Calculated properties

According to r²SCAN+rVV10, the reaction O-H* + Ni(acac)2 → O-Ni(acac)* + Hacac (first ligand exchange) on α-cristobalite SiO2(101) with 4.9 single silanols per nm² (1.63 nm² cell) (remark: this method missed its lab check on barriers; a spin crossing wasn't calculated; its electronic state is in doubt) has a forward reaction barrier from the adsorbed state of 1.05 eV, an energy of the transition state above the separated reactants of -0.34 eV and a barrier for the back reaction of the adsorbed products of 0.32 eV. At the r²SCAN+rVV10 level, the etch step H(g) → H (on its neighbour Si), with none of the surface's bonds parted (the first reaction of H• near the Si-Si back bond of (*Si)2SiH2; once the site has reacted with 1 H2) on Si(100)-(2×1), with one H on each dimer atom (1.18 nm² cell) (remark: this method missed its lab check on barriers; another bond may react more easily; no saddle was found; semilocal DFT tends to lower or remove radicals' barriers) shows an activation barrier from the start of the path of 0.00 eV. According to optB88-vdW//r²SCAN+rVV10, the reaction Ru(tmm)(CO)3 → RuC7H6O3(NH2)* (in which the surface's Si-N bond parts, with what it took from the surface in brackets; Ru(tmm)(CO)3 = tricarbonyl(trimethylenemethane)ruthenium) on amorphous Si3N4 with 4.3 NH2 and 4.3 NH per nm² (1.16 nm² cell) (remark: r2SCAN+rVV10 missed its lab check on barriers; its edge-sharing tetrahedra may be unusually reactive; one patch of a glass that a learned potential made; the slab has a lower form) has a transition-state energy relative to the adsorbed state of 1.61 eV and a saddle-point energy relative to the isolated reactants of 0.84 eV.